{"formula": "Ti3In", "sg": "I4/mmm", "xc": "rSCAN", "density of states within about 0.2 eV of the Fermi level [states/eV per atom]": 0.816, "mean Fermi velocity [10⁵ m/s]": 2.684}
{"formula": "Ti2LiSb3", "sg": "P-4m2", "xc": "LAK", "density of states within about 0.2 eV of the Fermi level [states/eV per atom]": 0.579}